According to PBEsol + non-self-consistent spin-orbit coupling on rescaled r2SCAN geometries, a free-standing 0.43 nm thick (111) film of RhAl (Pm-3m) (5 atomic layers, both faces Al-terminated, 300 K, current along [1-21]) (remark: not checked against measurements) has a ballistic conductance per width of 3.27 G₀/nm, a ballistic conductance per cross-sectional area of 0.590 ×10¹⁵ S/m², a ratio to the bulk's ballistic conductance per area of 1.35 and a ratio to the bulk's conductivity (at the same constant relaxation time) of 0.789.